Simulation summary

Q: What does transition-state theory on optB88-vdW//r2SCAN+rVV10 give for the reaction Ru(tmm)(CO)3 → Ru(tmm)(CO)2* + CO* (Ru(tmm)(CO)3 = tricarbonyl(trimethylenemethane)ruthenium) at a full inhibitor layer of bis(dimethylamino)dimethylsilane (bound by SiMe2(NMe2)2 → SiC4H12N* + C2H6N*; 1.1 per nm²) on bare TiN(100) (1.78 nm² cell, gas at 10 Pa) (remark: not checked against measurements; its electronic state is in doubt; no saddle was found; the product can fall back, so it assumes a further step that takes 1 s; the products lie above the transition state; with estimated vibrations)?
A: The lg(r_net / s⁻¹) per site, competing pathways excluded, T = 150 °C is -15.5, the lg(r_net / s⁻¹) per site, competing pathways excluded, T = 250 °C is -15.1 and the lg(r_net / s⁻¹) per site, competing pathways excluded, T = 350 °C is -14.8.

Q: What does transition-state theory on optB88-vdW//r2SCAN+rVV10 give for the reaction O-H* + RuCp2 → O-Ru(C5H5)* + CpH (RuCp2 = bis(cyclopentadienyl)ruthenium) at a full inhibitor layer of bis(dimethylamino)dimethylsilane (bound by SiMe2(NMe2)2 + H* → SiC4H12N* + C2H7N; 0.7 per nm²) on amorphous SiO2 with a methylated surface, used as a model of SiOCH, having 2.8 Si-CH3 and 1.4 OH per square nanometer (surface cell area 1.45 nm², p = 10 Pa) (remark: not checked against measurements; one patch of a glass that a learned potential made; the slab may have a lower form; with estimated vibrations)?
A: The lg(r_net / s⁻¹) per site, competing pathways excluded, T = 150 °C is -21.8, the lg(r_net / s⁻¹) per site, competing pathways excluded, T = 250 °C is -16.8 and the lg(r_net / s⁻¹) per site, competing pathways excluded, T = 350 °C is -13.4.

Q: What does transition-state theory on ωB97M-V//r2SCAN+rVV10 give for the reaction N-H* + SiH3(NiPr2) → N-SiH2(NiPr2)* + H2 (SiH3(NiPr2) = (diisopropylamino)silane) on amorphous Si3N4, surface groups: 4.3 NH2/nm² + 4.3 NH/nm² (surface cell area 1.16 nm², p = 10 Pa) (remark: r2SCAN+rVV10 missed its lab check on sticking probabilities; a lower path may exist; its edge-sharing tetrahedra may be unusually reactive; one patch of a glass that a learned potential made; the slab has a lower form; with estimated vibrations)?
A: The lg(r_net / s⁻¹) per site, competing pathways excluded, T = 150 °C is -11.9, the lg(r_net / s⁻¹) per site, competing pathways excluded, T = 250 °C is -10.2, the lg(r_net / s⁻¹) per site, competing pathways excluded, T = 350 °C is -9.1 and the lg(r_net / s⁻¹) per site, competing pathways excluded, T = 450 °C is -8.2.

Task: estimate the transition-state theory on optB88-vdW//r2SCAN+rVV10 result for the reaction O-H* + Hf(NMe2)4 → O-Hf(NMe2)3* + HNMe2 (Hf(NMe2)4 = tetrakis(dimethylamido)hafnium) at a full inhibitor layer of butanethiol (bound by BuSH + OH* → C4H9S* + H2O; 3.3 per nm²) on amorphous HfO2 with 6.7 OH/nm² (surface cell area 1.19 nm², p = 10 Pa) (remark: not checked against measurements; no saddle was found; one patch of a glass that a learned potential made; the products lie above the transition state; with estimated vibrations).
Answer: lg(r_net / s⁻¹) per site, competing pathways excluded, T = 150 °C 0.8, lg(r_net / s⁻¹) per site, competing pathways excluded, T = 250 °C -0.8 and lg(r_net / s⁻¹) per site, competing pathways excluded, T = 350 °C -1.8

Q: What does transition-state theory on optB88-vdW//r2SCAN+rVV10 give for the reaction [C5H6O2]H* + Ru(dmpd)2 → [C5H6O2]Ru(dmpd)* + Hdmpd (Ru(dmpd)2 = bis(2,4-dimethylpentadienyl)ruthenium) at a full inhibitor layer of acetylacetone (enol) (bound by Hacac → C5H7O2* + ½ H2; 2.5 per nm²), less one molecule per cell, on bare Ru(0001) (1.57 nm² cell, gas at 10 Pa) (remark: not checked against measurements; from a constrained structure, not a true saddle; with estimated vibrations)?
A: The lg(r_net / s⁻¹) per site, competing pathways excluded, T = 150 °C is -5.0, the lg(r_net / s⁻¹) per site, competing pathways excluded, T = 250 °C is -4.5 and the lg(r_net / s⁻¹) per site, competing pathways excluded, T = 350 °C is -4.2.

Task: estimate the transition-state theory on optB88-vdW//r2SCAN+rVV10 result for the reaction [C2H5S]* + MoO2Cl2 → Cl* + [C2H5S]MoO2Cl at a full inhibitor layer of ethanethiol (bound by EtSH + OH* → C2H5S* + H2O; 4.5 per nm²) on amorphous Al2O3 with 7.2 OH/nm² (surface cell area 1.11 nm², p = 10 Pa) (remark: not checked against measurements; one patch of a glass that a learned potential made; the slab has a lower form; with estimated vibrations).
Answer: lg(r_net / s⁻¹) per site, competing pathways excluded, T = 250 °C 2.1, lg(r_net / s⁻¹) per site, competing pathways excluded, T = 400 °C 1.2 and lg(r_net / s⁻¹) per site, competing pathways excluded, T = 550 °C 0.7

Task: estimate the transition-state theory on optB88-vdW//r2SCAN+rVV10 result for the reaction HfCl4 → HfCl3* + Cl* at a full inhibitor layer of tris(dimethylamino)(methyl)silane (bound by SiMe(NMe2)3 → SiC5H15N2* + C2H6N*; 1.3 per nm²) on clean tungsten (110) surface (surface cell area 1.48 nm², p = 10 Pa) (remark: not checked against measurements; a higher saddle may lie on the way; a product has no bond to the surface, and might desorb; from a constrained structure, not a true saddle; other bonds change too; the inhibitors move aside, over an unknown barrier; the top may be a constrained point on the way into the layer; with estimated vibrations).
Answer: lg(r_net / s⁻¹) per site, competing pathways excluded, T = 150 °C -5.6, lg(r_net / s⁻¹) per site, competing pathways excluded, T = 250 °C -4.8 and lg(r_net / s⁻¹) per site, competing pathways excluded, T = 350 °C -4.2